Calculated properties

DFT-HSE06 run on MgPbSe₂ in I-42d, No. 122 finished: formation energy from the elements = -0.87 eV per atom